DFT results

We ran DFT-PBE on Ni10Ga3Al3 (Pm) and found that its magnetic moment is 0.00 μ_B/atom.
When Sc4InN5 (R-3m) (+2% biaxial strain in the (0001) plane, other dimensions held) is calculated with WC, the calculated Eg^dir is 1.448 eV.
When VMn7C2 (P4/mmm) is calculated with DFT (LDA) (remark: doubtful), the cell length a is 5.182 angstrom, the lattice parameter c is 3.772 angstrom, the mass density is 7.533 g/cm3 and the avg. NN distance rNN is 1.989 angstrom.
When In2NAs (P3m1) is calculated with revPBE, the volume per atom is 22.7 A^3/atom.
We ran DFT-PBEsol on HgZn3S4 (Pm) (at 6 GPa) (remark: doubtful) and found that its mean electronic dielectric constant ε∞ is 6.801 and its directionally averaged long-wavelength refractive index is 2.608.
When AlScTa2O8 (P2) is calculated with PET-OMat-S (machine-learned potential), the volume per atom is 11.1 A^3/atom.
When thorium oxysulfide (P4/nmm) is calculated with SevenNet-l3i5 (machine-learned potential), the polycrystalline shear modulus in the Voigt-Reuss-Hill approximation is 55.85 GPa, the Young's modulus E in the Hill approximation is 146.1 GPa, the elastic modulus C11 is 217.5 GPa, the elastic modulus C12 is 87.96 GPa, the elastic modulus C13 is 90.02 GPa and the elastic modulus C33 is 177.7 GPa.
We ran DFT-PBEsol on rock-salt zirconium carbide (Fm-3m) (+2.4% biaxial strain in the (110) plane) and found that its density of states N(E) averaged over approximately EF ± 0.2 eV is 0.155 states/eV per atom, its Fermi velocity averaged over the Fermi surface is 5.386 10⁵ m/s, its energy difference ΔE with respect to the unstrained lattice is 22.32 meV/atom and its average in-plane stress (σxx + σyy)/2 (tensile > 0) is 11.36 GPa.